Computed values

- surface reaction SiI₂OCH(CH₃)₂(ads) → SiIOCH(CH₃)₂(ads) + I(ads) on C49-TiSi₂(021) with Si termination (lattice parameters a < c < b): rev-vdW-DF2 (remark: the saddle is mainly another motion than the bond's breaking) breaking Si-I bond distance at the TS 2.62 Å, magnitude of the imaginary vibrational wavenumber at the saddle point, slab kept rigid 10 cm⁻¹, net Bader charge on the adsorbate in the activated complex -0.66 e, ZPE(TS) − ZPE(reactant state) -0.02 eV
- SiBrI₂* → SiBrI* + I* on the Mo/Si-terminated (110) surface of tetragonal MoSi₂: rev-vdW-DF2 (remark: further bonds break past the saddle) breaking Si-I bond distance at the TS 3.73 Å, magnitude of the imaginary vibrational wavenumber at the saddle point, slab kept rigid 24 cm⁻¹, net Bader charge on the adsorbate in the activated complex -0.55 e, ZPE(TS) − ZPE(reactant state) 0.00 eV